Computed values

α-cristobalite SiO2(101) slab bearing 4.9 single silanols (≡Si-OH) per square nanometer of surface, band of the C-O stretch of O bonded to C and Hf (mixed with the rock of CH3 bonded to C; the lower in wavenumber of 2 such; 2 modes per cell) at the reacting site after the step O-H* + Hf(OiPr)4 → O-Hf(OiPr)3* + iPrOH, 1.6 nm² cell | rev-vdW-DF2 (remark: not checked against measurements; the product may have lower forms) | per-cell infrared absorption intensity for light polarized normal to the surface 180 km/mol
β-Si3N4(0001) with 6.0 NH2 and 6.0 NH per nm², band of the twist of BH2 bonded to B and N (one mode per cell) at the reacting site after the step N-H* + B2H6 → N-B2H5* + H2, 1.5 nm² cell | rev-vdW-DF2 (remark: not checked against measurements; the product may have lower forms) | per-cell infrared absorption intensity for light polarized normal to the surface 0.8 km/mol